First-principles data

interstitial nitrogen at the Σ3 (111)[1-10] symmetric tilt GB in RuAl (CsCl structure type) (one solute per 0.62 nm² of boundary area) was studied in r²SCAN (remark: not checked against measurements), where its segregation energy from an interstitial site in bulk RuAl (negative if bound) (most stable site) equals 0.24 eV.
Within HSE06 ΔSCF on r²SCAN geometries, a Zn atom (neighbours O at 1.98, 1.99, 2.00 and 2.01 Å; nearest metal Zn at 2.81 Å) in amorphous indium zinc oxide with an atomic In:Zn ratio of 1:3 (quenched sample no. 4, free of defects) (remark: not checked against measurements; a learned potential made the glass) is found to have a core-level Zn 2p binding-energy shift (relative to its element's mean in the defect-free film) of -0.29 eV.